Simulation summary

In2SbBi (P-4m2) | LDA | volume: 35.0 A^3/atom